Calculated properties

Formula, Space group, Theory, ΔE_hull [meV per atom], Mass per unit volume [g cm⁻³]
Rb3La2CeO6, C2/m, r2SCAN+U, 0.0, 5.45